r²SCAN ΔSCF on r²SCAN+rVV10 geometries run on clean C54-TiSi2(001), surface Ti atom (bonded to 7 Si, and to 5 C of the adsorbate; 0.5 Å above the adsorbate-free surface's top heavy atom) beside reacted HfCp(NMe2)3 (split into C6H18HfN3 (on Si and Ti) and C5H5 (on Ti)), surface coverage 0.64 nm⁻² (remark: its lab check passed, but had no case like this; the thin slab distorts; the surface is metastable, as it has a lower form; its calibration, in a metal, may not carry over; other products may be lower) finished: Ti 2p3/2 binding energy (referenced to the Fermi level, calibrated to one measured line) = 454.18 eV
PBEsol ΔSCF on r²SCAN+rVV10 geometries run on bare anatase TiO2(101), surface Ti atom (bonded to 5 O, and to Cl of the adsorbate; 0.8 Å below the adsorbate-free surface's top heavy atom; one of 2 alike) beside intact adsorbed MoOCl4, coverage 0.86 per nm² (remark: its lab check passed, but had no case like this; partly dissociated, with a bond stretched by over 18%; its calibration, in a metal, may not carry over; at best metastable, as a reacted form is lower; less sure for a transition metal in a compound) finished: Ti 2p3/2 binding energy (referenced to the vacuum level of the adsorbate-free surface, calibrated to one measured line) = 462.85 eV
RPBE ΔSCF on r²SCAN+rVV10 geometries run on bare TiN(100), surface Ti atom (bonded to H and 5 N, and to Si of the adsorbate; 0.1 Å below the adsorbate-free surface's top heavy atom) beside the adsorbed product of the step SiH4 → SiH3* + H*, coverage 0.86 per nm² (remark: its lab check passed, but had no case like this; the program warned about the relaxation's electronic state; its calibration, in a metal, may not carry over; the product may have lower forms) finished: Ti 2p3/2 binding energy (referenced to the Fermi level, calibrated to one measured line) = 454.87 eV